Calculated properties

When the reaction CHICO* → CICO* + H* on Ru(0001) is calculated with r2SCAN+rVV10//rev-vdW-DF2 (remark: the same calculation in rev-vdW-DF2 missed its lab check; probably too high; only an estimate, as no saddle converged; further bonds break past the saddle; the top lies below the separated reactants or products), the activation energy from the adsorbed reactant is 0.75 eV and the transition-state level on the energy profile, with the gas-phase reactant as zero is -2.94 eV.